Compound & Symmetry & Case & Method & Remark & Result \\
\hline
WSi$_2$ & I4/mmm & point defect Ge$_{i}$ & DFT-r2SCAN & not checked against measurements; may not be converged with the cell's size; it pushes an atom of Si off its site & solution energy of Ge relative to bulk Ge 7.02 eV \\
Y$_2$O$_3$(111) (bixbyite, hydroxylated, bridging OH: 3.1 nm⁻²) & - & S atom (in CH3O3S; bonded to 3 O and C) of the adsorbed product of the step OH* + MeSO3H → O3SMe* + H2O, at a coverage of 0.52/nm² & PBEsol ΔSCF on r²SCAN+rVV10 geometries & its lab check passed, but had no case like this; the product may have lower forms & BE(S 2p3/2) relative to E$_{vac}$ of the surface prior to adsorption (single-line experimental calibration) 172.83 eV \\
GaN & - & nearest-neighbor Zn$_{Ga}$–Zn$_{Ga}$ pair, energetically preferred configuration in each charge state & DD-r²SCAN & not checked against measurements & trace of the relaxation volume tensor for q = -1, E$_F$ at the VBM 3.7 Å^3; defect relaxation volume in charge state -1 at E$_F$ = E$_{CBM}$ -2.3 Å^3; ∂E^f/∂ε$_{biax}$, (001) plane, tensile ε > 0, q = -1, E$_F$ = VBM -11 meV/%; dE_f/dε for uniaxial stress ∥ [100] (ε > 0 in tension, q = -1, E$_F$ = E$_{VBM}$, min. over orientations) -24 meV/%; strain coefficient of the formation energy (tension positive) for uniaxial loading along [100] with free lateral relaxation, most positive over orientations, charge -1, Fermi level at E$_V$ 37 meV/% \\
CH$_3$F on the (100) surface of iridium & - & - & detailed balance with unit sticking on r²SCAN+rVV10//rev-vdW-DF2 & the same calculation in rev-vdW-DF2 missed its lab check on binding energies & log10(k$_{des}$/s⁻¹) at 200 °C 11.0; log10(k$_{des}$/s⁻¹) at 300 °C 11.4; log10(k$_{des}$/s⁻¹) at 400 °C 11.7 \\
amorphous In-Ga-Zn oxide (In:Ga:Zn = 1:4:1) & - & O atom (bonded to 1 In and 2 Ga at 1.82 to 2.15 Å), defect-free, quenched sample 3 & LAK on r²SCAN geometries & such values missed their lab check; a learned potential made the glass & electric quadrupole coupling constant C_Q of the O-17 nucleus 4.38 MHz \\
OH-terminated α-cristobalite SiO$_2$(101) with 4.9 single Si-OH groups per nm² & - & band of the Si-O stretch of OH bonded to Si (one mode per cell) at the reacting site after the step O-SiMe3* + GaMe3 → O-GaMe2* + SiMe4 (earlier: SiMe3(NMe2) binds at O-H and loses NMe2 as HNMe2), lateral cell size 1.6 nm² & r²SCAN+rVV10 & not checked against measurements; the product may have lower forms & infrared intensity I$_⊥$ (per cell, field perpendicular to the surface plane) 76 km/mol \\
amorphous GaZnO_x (Ga/Zn = 5/1) & - & Ga atom (with a share of the trapped electrons; neighbours O at 1.84, 1.91 and 1.95 Å; nearest metal Ga at 2.39 Å; 2.47 Å from the defect) at interstitial H (charge -1; as a hydroxyl; nearest metals Ga at 2.3 Å, Ga at 2.5 Å, Ga at 2.6 Å, Zn at 2.7 Å and Ga at 2.9 Å) & LAK ΔSCF on r²SCAN geometries & not checked against measurements; a learned potential made the glass; metals trap two of the electrons; without the cell's charged background, about 0.2 eV higher per unit of positive charge & Ga 2p chemical shift in binding energy, referenced to the average of all Ga sites in the defect-free film -0.44 eV \\
amorphous InGaZnO_x (In/Ga/Zn molar ratio 3/1/1) & - & O atom (bonded to 4 In; to 3 In without the defect; 2.96 Å from the defect) at an O vacancy (charge 0; the missing O was bonded to 2 In and 2 Zn; nearest metals In at 1.6 Å, In at 1.8 Å, Zn at 2.3 Å, Zn at 2.5 Å and Zn at 3.2 Å) & DFT-r2SCAN & such values missed their lab check; a learned potential made the glass; includes a lasting rearrangement of the glass & electric quadrupole coupling constant C_Q of the O-17 nucleus 3.82 MHz; electric field gradient asymmetry parameter 0.71 \\
AlSb & F-43m & Ge on Al's site at the Al core of the 30° Shockley partial, Burgers vector 1/6⟨112⟩, line along ⟨110⟩, glide plane (111), core structure: glide set, with its core atoms paired along the line, one defect per 17.5 Å of line & DFT-r2SCAN & this method missed its lab check in Si; includes the potential of a charged line, which depends on the cell & defect–dislocation binding energy at E$_F$ = E$_V$ + 0.14 eV, positive for attraction 0.92 eV; defect–dislocation binding energy at E$_F$ = E$_V$ + 1 eV, positive for attraction 0.87 eV \\
amorphous InGaZnO_x (In/Ga/Zn molar ratio 2/3/1) & - & O atom (bonded to 1 In and 2 Ga; 3.93 Å from the defect) at interstitial H (charge -1; as H on metal; nearest metals Ga at 1.6 Å, Ga at 2.3 Å, Ga at 2.5 Å, Ga at 2.7 Å and Ga at 3.0 Å) & HSE06 on r²SCAN geometries & such values missed their lab check; a learned potential made the glass; usually not the lowest form at this charge & electric quadrupole coupling constant C_Q of the O-17 nucleus 5.03 MHz \\
CuAu-I ordered InGaAs$_2$ & P$\bar{4}$m2 & nearest-neighbor H$_{i}$–Zn$_{Ga}$ pair, In and Ga in alternate (001) planes (the real alloy is mostly random), charge 0, atom: Zn with 3 As at 2.39 to 2.42 Å, part of the defect & r²SCAN ΔSCF & such values missed their lab check, which had only other elements; one k-point can split like atoms by about 0.3 eV & Zn 2p core-level shift with respect to Zn_Ga in the -1 charge state 0.71 eV; initial-state contribution to the Zn 2p core-level shift relative to substitutional Zn on the Ga site in charge state -1 0.67 eV; final-state component of the Zn 2p CLS (vs. Zn_Ga with q = -1) 0.04 eV \\
Ge & - & nearest-neighbor Si$_{Ge}$–S$_{Ge}$ pair, at the measured lattice, charge +1, spin 1/2, about Cs symmetry, nucleus: Ge with 4 Ge at 2.44 to 2.45 Å, 6.09 Å from the atom with the most spin & r²SCAN on HSE06 geometries & the isotropic part lacks core polarization & a$_{iso}$(⁷³Ge) -12.5 MHz; b(⁷³Ge) (hyperfine tensor with A∥ = a + 2b) -1.28 MHz \\
2H-MoTe2 (P63/mmc) with V on 3.12% of the Mo sites (4.1×10²⁰ cm⁻³) & - & bulk layered crystal, periodic array of neutral dopants, at the undoped r2SCAN+rVV10 lattice & r²SCAN on r²SCAN+rVV10 geometries & the same calculation in HSE06 missed its lab check & rigid-band optical mass change on switching on spin-orbit coupling (undoped host at the same hole concentration) -12 % \\
beta-Ga2O3 & C2/m & In on Ga's site next to Zr on Ga's site, charge +1, on the Ga site with 6 O at 1.94 to 2.07 Å & DFT-r2SCAN & such values missed their lab check & O 1s binding energy shift from the defect-free crystal in the initial-state approximation, for one atom 3.4 Å from the defect centre (lower value of 2 site types at this distance) 0.14 eV; initial-state O 1s core-level binding energy shift relative to the pristine crystal for an atom 3.4 Å from the defect center (higher value of 2 inequivalent site types at that distance) 0.23 eV; initial-state chemical shift of the oxygen 1s binding energy for one atom 4.7 Å from the centre of the defect, referenced to the perfect lattice 0.56 eV \\
amorphous InGaO_x (In/Ga = 1/1) & - & O atom (bonded to 2 In and 1 Ga; 2.88 Å from the defect) at an O vacancy holding two H (charge 0; as two H on metals; the missing O was bonded to 2 In and 2 Ga; nearest metals Ga at 2.2 Å, Ga at 2.2 Å, In at 2.3 Å, In at 2.8 Å and In at 3.4 Å) & DFT-r2SCAN & such values missed their lab check; a learned potential made the glass & electric quadrupole coupling constant C_Q of the O-17 nucleus 6.17 MHz; electric field gradient asymmetry parameter 0.17 \\
rutile (TiO$_2$) & - & point defect Fe$_{Ti}$, total magnetic moment 4 μB for q = 0 and 5 μB for q = -1 & HISS & a lower electronic state was found; depends on the cell's size; such values missed their lab check & Franck–Condon relaxation energy in charge state 0 after a vertical transition from charge state -1 1.13 eV; Huang–Rhys factor in charge state 0, starting from the geometry of charge state -1 25; effective mode energy in charge state 0, one-dimensional 0/-1 configuration coordinate 39 meV; Franck–Condon relaxation energy in charge state -1 after a vertical transition from charge state 0 1.44 eV; Huang–Rhys factor in charge state -1, starting from the geometry of charge state 0 31; effective mode energy in charge state -1, one-dimensional 0/-1 configuration coordinate 41 meV \\
gas-phase reaction CH2CNCCH → CHCNC + CH2 & - & - & ωB97M-V//PBE0-D3(BJ) & not checked against measurements & enthalpy of reaction at 298 K 401.7 kJ/mol \\
HfSSe (S/Hf/Se, bottom to top) atop monolayer HfS$_2$, AbC AcB stacking & - & site letters run upward, cations lowercase and anions uppercase, layers constrained to equal in-plane lattice constants & optB86b-vdW & not checked against measurements; sensitive to the choice of valence shells & vertical separation between the closest atomic planes of neighboring layers 3.029 Å \\
diamond(100)-(2×1) with 1 F per dimer carbon (2 per dimer) & - & etch step (*C)2(*CF)CF + HF(g) → (*C)(*CF)CF2 + *CH (HF breaking the C-C back bond), periodic slab with a lateral area of 1.01 nm² & rev-vdW-DF2//r²SCAN+rVV10 & not checked against measurements & adsorption energy E$_{ads}$ before reaction (negative = exothermic) -0.07 eV; energy change on forming the product from the separated reactants 4.68 eV \\
α-quartz GeO$_2$ & P3$_1$21 & nearest-neighbor Si$_{Ge}$–Si$_{Ge}$ pair, charge 0, C1 symmetry, local vibrational mode: the 2nd highest of 16 & PBEsol at r²SCAN's lattice & its lab check passed, but had no case like this & harmonic frequency 1013 1/cm \\
MoF$_6$* + SiH$_3$* -> MoF$_5$* + SiH$_3$F* on Si-terminated Mo$_5$Si$_3$ (110) & - & - & harmonic transition-state theory on r²SCAN+rVV10//rev-vdW-DF2 & the same calculation in rev-vdW-DF2 missed its lab check on barriers; a lower path, on which other bonds change too, may exist; further bonds break past the saddle & log₁₀(k$_1$/s⁻¹), forward step, per site with θ = 1 for each adsorbed reactant, T = 200 °C -4.2; log₁₀(k$_1$/s⁻¹), forward step, per site with θ = 1 for each adsorbed reactant, T = 300 °C -1.2; log₁₀(k$_1$/s⁻¹), forward step, per site with θ = 1 for each adsorbed reactant, T = 400 °C 1.0; log10 of the site-normalized backward rate constant in s⁻¹ at unit coverages, 300 °C -9.3 \\
amorphous InGaZnO_x (In/Ga/Zn molar ratio 2/1/3) & - & O atom (bonded to 1 In, 1 Ga and 2 Zn; 2.76 Å from the defect) at interstitial H (charge -1; as H on metal; nearest metals Zn at 1.6 Å, In at 1.9 Å, Zn at 2.4 Å, Zn at 2.5 Å and Ga at 2.9 Å) & DFT-r2SCAN & not checked against measurements; a learned potential made the glass; usually not the lowest form at this charge; without the cell's charged background, about 0.2 eV higher per unit of positive charge; with the core hole its sign may differ & initial-state O 1s core-level binding energy shift relative to the O average in the defect-free film 0.65 eV; initial-state O 1s core-level binding energy shift relative to the same atom in the defect-free structure 0.01 eV \\
otherwise H-terminated InN(0001) & - & reaction NH3(g) + C2H5* → NH2* + C2H6(g) (exchange with a surface group; the molecule's H atom bonds to the surface group's C atom, and the rest of the molecule stays on the surface) at a surface In atom, 3/4 ML H, with an H-terminated In neighbour, 1.30 nm² supercell & transition-state theory on HSE06-D3(BJ)//r²SCAN+rVV10 & not checked against measurements & log10 of the rate in s⁻¹ per unoccupied site for gas-phase reactant at 1 Torr crossing the barrier at 550 °C 2.8; log10 of the rate in s⁻¹ per unoccupied site for gas-phase reactant at 1 Torr crossing the barrier at 700 °C 2.8; log10 of the surface reaction rate constant in s⁻¹, starting from the adsorbed state, at 400 °C 1.7; log10 of the surface reaction rate constant in s⁻¹, starting from the adsorbed state, at 550 °C 3.6; log10 of the surface reaction rate constant in s⁻¹, starting from the adsorbed state, at 700 °C 5.0 \\
β-PbF$_2$ (111) surface & - & reaction Pb* + 2 F* + TMEDA(g) → Pb vacancy + PbF2(TMEDA)(g) (TMEDA = tetramethylethylenediamine) at a top Pb atom (originally bonded to 7 F), lateral cell area of 1.35 nm² & HSE06-D3(BJ)//r²SCAN+rVV10 & not checked against measurements; the vacancy's form may be peculiar to r2SCAN+rVV10 & overall reaction energy, normalized per atom removed 1.85 eV \\
Al$_2$O$_3$/In$_{0.5}$Ga$_{0.5}$As(001) stack (As-terminated substrate) & - & O atom (bonded to 3 Al at 1.75 to 1.82 Å; 3.4 Å from the defect's centre; 2.1 Å into the amorphous Al2O3 from the interface) at interstitial H (charge +1; 0.3 Å into the amorphous Al2O3 from the interface) in a stack & r²SCAN ΔSCF on HSE06 geometries & atoms' shifts narrowly missed their lab check; one small model of the interface; the alloy is an ordered stand-in; includes a wider rearrangement of the stack & oxygen 1s binding energy minus its average over the interior of the amorphous Al$_2$O$_3$ lacking the defect 0.31 eV \\
Si₂=N• dangling bond with added F near the polar-face Si$_3$N$_4$/GaN interface & - & amorphous Si$_3$N$_4$ on GaN(0001) (Ga face), interface no. 1, 5.4 Å from the interface into the Si$_3$N$_4$ & DFT-r2SCAN & one site in one model; the site was built around H, so may be tight; a lower structure may be missing; the passivant doesn't stay bonded at the defect; the defect moves or rebonds away from this site; not checked against measurements & F binding energy, E$_F$ at the top of the GaN valence band, reference interstitial F 4.7 Å into amorphous Si$_3$N$_4$, positive when bound -0.77 eV; binding energy of F relative to an interstitial F 4.7 Å into the amorphous Si$_3$N$_4$, E$_F$ at the GaN midgap (positive = bound) 0.05 eV; binding energy of F relative to an interstitial F 4.7 Å into the amorphous Si$_3$N$_4$, E$_F$ at the conduction-band minimum of GaN (positive = bound) -0.78 eV \\
2H-MoS2 (P63/mmc) with Te on 2.08% of the S sites (7.7×10²⁰ cm⁻³) & - & bulk layered crystal, periodic array of neutral dopants, at the undoped r2SCAN+rVV10 lattice, no spin-orbit coupling & r²SCAN on r²SCAN+rVV10 geometries & not checked against measurements & number of free carriers each dopant contributes to the host bands 0.00 \\
CdTe (F-43m) with As on 3.12% of the Te sites (4.5×10²⁰ cm⁻³) & - & periodic array of neutral dopants, at the undoped r2SCAN+rVV10 lattice, no spin-orbit coupling & HSE06 on r²SCAN geometries & not checked against measurements & Fermi energy measured down from the top of the valence band in the dopant-free host with as many holes and a uniform neutralizing background 0.133 eV \\
amorphous InGaZnO_x (In/Ga/Zn molar ratio 2/1/2) & - & O atom (bonded to 2 In and 1 Ga; to 2 In and 2 Ga without the defect; 2.58 Å from the defect) at an O vacancy with one H 3.2 Å away (charge -1; as H on metal; the missing O was bonded to 1 In, 1 Ga and 2 Zn; the metals nearest to the vacant site are Ga at 1.5 Å, In at 1.9 Å, Zn at 2.2 Å, In at 3.0 Å and In at 3.6 Å) & DFT-r2SCAN & not checked against measurements; a learned potential made the glass; metals trap two of the electrons, and in HSE06 such forms are almost never as stable as charge +1; without the cell's charged background, about 0.2 eV higher per unit of positive charge; with the core hole its sign may differ & initial-state O 1s core-level binding energy shift relative to the O average in the defect-free film -0.42 eV; initial-state O 1s core-level binding energy shift relative to the same atom in the defect-free structure -0.33 eV \\
short-circuited Re(0001)/wurtzite Ga$_{0.67}$Sc$_{0.33}$N(0001)/Re(0001) capacitor & - & 8 cation monolayers, minority cation along zigzag chains, hcp Re adapted to the film's in-plane lattice, single domain, plane 1 at the interface opposite the head of P & r²SCAN+rVV10 & not checked against measurements; an interface reacted & DOS at the Fermi level in cation layer 1 0.066 per eV per cation; DOS at the Fermi level in cation layer 2 0.0060 per eV per cation; DOS at the Fermi level in cation layer 3 0.00076 per eV per cation; DOS at the Fermi level in cation layer 4 0.00018 per eV per cation; DOS at the Fermi level in cation layer 5 0.00043 per eV per cation; DOS at the Fermi level in cation layer 6 0.0030 per eV per cation \\
gas-phase dissociative electron attachment e⁻ + Sc(NH2)(NEtMe)2 → Sc(NEtMe)2 + NH2⁻ & - & - & ωB97M-V//ωB97X-D3(BJ) & not checked against measurements & thermochemical onset at 0 K 3.71 eV \\
4H-SiC & P6$_3$mc & point defect Ir$_{C}$, 4H structure, iridium relaxes away from the quasi-cubic carbon site, net charge -1, 1 × 10^20 defects/cm^3, ignoring scattering by free carriers & HSE06 (partly with r²SCAN force constants) + T-matrix and Boltzmann transport & the same calculation in r2SCAN missed its lab check on dopants that give free carriers; the defect's scattering is probably a little low; from a small supercell, whose images affect the defect strongly & κ$_L$ (⊥ c, 300 K) 119 W/m-K; c-axis lattice thermal conductivity κ$_L$ at 300 K 108 W/m-K \\